Computed values

Within HSE06, hexagonal RbCuTe (#187) (lattice fixed to that of KCuTe) is found to have a calculated energy band gap of 1.76 eV.
orthorhombic BiCuO4 (#65) (biaxially strained by +0.5% in the (001) plane) was studied in HSE06, where its calculated energy band gap equals 0.00 eV.
Within HSE06, LaAgCdAs2 (P3m1) is found to have a calculated energy band gap of 1.07 eV.
Within HISS, monoclinic ZnGe (#8) is found to have a calculated energy band gap of 0.00 eV.
Within r2SCAN, orthorhombic Na2GeBr2Cl2 (#65) (uniaxial [010] strain of +2%) is found to have a calculated energy band gap of 3.15 eV.
Within HSE12s, trigonal CaCo2O6 (#162) (+2.25% strain along [11-20], no Poisson relaxation) (remark: doubtful) is found to have a calculated energy band gap of 1.88 eV.
Within PBEsol+SOC, Fe3GaAl2 (P4/mmm) (-1.2% biaxial strain in the (001) plane) is found to have a calculated energy band gap of 0.00 eV.
tetragonal Ir2PtNi (#119) was studied in HSE06, where its calculated energy band gap equals 0.00 eV.